formula & space group & method & result \\
\hline
Cs2PbV3F12 & C2/m & r2SCAN+U & J$_{s}$ 0.27 T \\
Na$_2$PuBr$_2$Cl$_4$ & C2/m & r2SCAN+rVV10 & valence-band effective DOS at 300 K 5.9e+19 cm⁻³; splitting between the top valence band and the next same-spin band 0.07 eV; ΔE to VB top of opposite spin 0.29 eV \\
NbFeNi2 & I4/mmm & r²SCAN & interband contribution to ε$_{2}$ at 3 eV 24; interband contribution to ε$_{2}$ at 5 eV 9.4 \\
ScTaFe2 & P4/mmm & r²SCAN & dip position in the reflection spectrum 690 nm; reflectivity at the dip 52 % \\
KTlCu2F6 & Fm-3m & r²SCAN & abs(m$_{spin}$) on Cu (SOC) 0.77 μB; total spin magnetic moment with spin-orbit coupling 1.99 μB per formula unit \\
CrFrBr$_{3}$ & C2/m & r2SCAN+U+rVV10 & hole effective mass along the b axis 1.8 mₑ \\
CoFe$_{9}$Mn$_{3}$ & P1 & r²SCAN & average Mn Bader charge 0.15 e; average Fe Bader charge -0.03 e; average Co Bader charge -0.18 e \\
Al$_{9}$Co$_{3}$La$_{2}$ & C2/c & r²SCAN & electronic density of states at the Fermi level N(E$_{F}$) 0.50 per eV per atom \\